hybrid DFT (HSE06) predicts that polonium(IV) oxide (space group Fm-3m) ((001) plane strained biaxially by +3%, remaining dimensions unchanged) has a mean distance to the closest neighbouring atom of 2.396 Å, a min. Po–1NN distance of 2.396 Å and a distance from polonium to the furthest atom in its first coordination sphere of 2.396 Å. DFT (r2SCAN) gives argentous fluoride (space group P6_3/mmc) ((0001) plane strained biaxially by +2.4%, remaining dimensions unchanged) a mean distance to the closest neighbouring atom of 2.486 Å, a min. F–1NN distance of 2.486 Å and a distance from fluorine to the furthest atom in its first coordination sphere of 2.486 Å. DFT (r2SCAN) predicts that Mg2Zn3O5 (space group I-4m2) (-3% biaxial strain in the (001) plane, other dimensions held) has a mean distance to the closest neighbouring atom of 1.930 Å, a min. Zn–1NN distance of 1.939 Å and a distance from zinc to the furthest atom in its first coordination sphere of 1.943 Å. DFT (r2SCAN) predicts that SrAgSeCl (space group P4/nmm) (on the lattice of SrAgTeCl) has a mean distance to the closest neighbouring atom of 2.912 Å and a mean distance d_avg of the 4 nearest atoms from the Se site of 2.846 Å. DFT (r2SCAN) gives Sn2ZnPb3Te6 (space group Amm2) (at the lattice parameters of Pb3CdSn2Te6) a mean distance to the closest neighbouring atom of 3.011 Å and a mean distance d_avg of the 6 nearest atoms from the Zn site of 3.052 Å. DFT (r2SCAN) gives GeSi7 (space group Cm) (at the lattice parameters of SnSi7) a mean distance to the closest neighbouring atom of 2.407 Å and a mean distance d_avg of the 4 nearest atoms from the Ge site of 2.443 Å. DFT (r2SCAN) predicts that CdZnMg2Te4 (space group Pm) ((001) plane strained biaxially by +2.4%, remaining dimensions unchanged) has a mean distance to the closest neighbouring atom of 2.774 Å, a min. Cd–1NN distance of 2.858 Å and a distance from cadmium to the furthest atom in its first coordination sphere of 2.898 Å. hybrid DFT (HSE06) gives Zn2PbTe3 (space group Imm2) (at the lattice parameters of HgZn2Te3) a mean distance to the closest neighbouring atom of 2.647 Å and a mean distance d_avg of the 4 nearest atoms from the Pb site of 3.053 Å. DFT (r2SCAN) predicts that AlAs (space group P42/mnm) (-3.6% uniaxial strain along [110], other dimensions held) has a mean distance to the closest neighbouring atom of 2.415 Å, a min. As–1NN distance of 2.409 Å and a distance from arsenic to the furthest atom in its first coordination sphere of 2.448 Å. DFT (r2SCAN) predicts that VCu3 (space group I4/mmm) (on the lattice of VNi3) has a mean distance to the closest neighbouring atom of 2.467 Å and a mean distance d_avg of the 12 nearest atoms from the Cu site of 2.486 Å. DFT (r2SCAN) predicts that Zn2CuCd (space group P4/mmm) (at the lattice parameters of AgCuZn2) has a mean distance to the closest neighbouring atom of 2.563 Å and a mean distance d_avg of the 14 nearest atoms from the Cd site of 2.893 Å. DFT (r2SCAN) gives CuAgInPd (space group P4mm) (at the lattice parameters of PdAuAgCu) a mean distance to the closest neighbouring atom of 2.645 Å and a mean distance d_avg of the 12 nearest atoms from the In site of 2.847 Å. DFT (r2SCAN) predicts that In2AgLiS4 (space group I-4) (at the lattice parameters of LiAgGa2S4) has a mean distance to the closest neighbouring atom of 2.329 Å and a mean distance d_avg of the 4 nearest atoms from the In site of 2.412 Å. DFT (PBEsol) predicts that Ca3Sr2Rb (space group P4/mmm) (at the lattice parameters of BaSr2Ca3) has a mean distance to the closest neighbouring atom of 3.894 Å and a mean distance d_avg of the 14 nearest atoms from the Rb site of 4.325 Å. hybrid DFT (HSE06) predicts that AlGaCu2Se4 (space group I-4) (+5.4% shear, axes [110] and [001]) has a mean distance to the closest neighbouring atom of 2.411 Å, a min. Se–1NN distance of 2.387 Å and a distance from selenium to the furthest atom in its first coordination sphere of 2.450 Å. DFT (r2SCAN) predicts that Zn3Hg3S5Se (space group P3m1) (at the lattice parameters of Cd3Zn3S5Se) has a mean distance to the closest neighbouring atom of 2.389 Å and a mean distance d_avg of the 4 nearest atoms from the Hg site of 2.538 Å.